DFT results

Formula, Symmetry, Theory, Result, measured
ZnSrSb₂, "I4/mmm, tetragonal", r2SCAN+rVV10, calculated density 6.00 g/cc; signed distance to the hull of all other phases (positive above) 5 meV/atom; cohesive energy (E_coh) 2.99 eV atom⁻¹; total DOS at the Fermi energy 0.13 per eV per atom, -
IrAsSe, Pmn21, r2SCAN+rVV10, calculated density 10.52 g/cc; signed distance to the hull of all other phases (positive above) 36 meV/atom; cohesive energy (E_coh) 5.05 eV atom⁻¹, "IrAsSe (pyrite type, Pa-3): density 10.97 g/cm³ (298 K, X-ray density)"
Rb2LiCoF6, Fm-3m, r2SCAN+U, calculated density 4.28 g/cc; signed distance to the hull of all other phases (positive above) -9 meV/atom, -
In₄Sr, "I4/mmm, tetragonal", r2SCAN meta-GGA, calculated density 6.22 g/cc; cohesive energy (E_coh) 2.69 eV atom⁻¹; total DOS at the Fermi energy 0.178 per eV per atom, -